DFT results

SiO$_{2}$/Si$_{0.75}$Ge$_{0.25}$(001) stack with the Si$_{0.75}$Ge$_{0.25}$ coherently strained to silicon, O atom (bonded to 2 Si at 1.64 to 1.66 Å with an angle of 161°; 2.6 Å from the defect's centre; 2.9 Å into the amorphous SiO2 from the interface) at an O vacancy (charge 0; 2.2 Å into the amorphous SiO2 from the interface) in a stack by PBEsol ΔSCF on HSE06 geometries (remark: atoms' shifts narrowly missed their lab check; one small model of the interface; the alloy is an ordered stand-in) => core-level O 1s binding-energy shift (relative to the same atom without the defect) -0.32 eV, initial-state part of the O 1s shift (relative to the same atom without the defect) -0.02 eV, final-state (screening) part of the O 1s shift (relative to the same atom without the defect) -0.30 eV
amorphous phase of In-Ga-Zn-O with 1:4:1 cation stoichiometry, O atom (of a hydroxyl; neighbours Ga at 2.06 Å (which has 5 O), In at 2.12 Å (5 O); H at 0.993 Å; 0.99 Å from the defect) at interstitial H (charge -1; as a hydroxyl; nearest metals Ga at 2.4 Å, In at 2.4 Å, Ga at 2.5 Å, Zn at 2.6 Å and Ga at 2.7 Å) by LAK ΔSCF on r²SCAN geometries (remark: a learned potential made the glass; metals trap two of the electrons, and in HSE06 such forms are almost never as stable as charge +1; without the cell's charged background, about 0.2 eV higher per unit of positive charge) => core-level O 1s binding-energy shift (relative to its element's mean in the defect-free film) 0.63 eV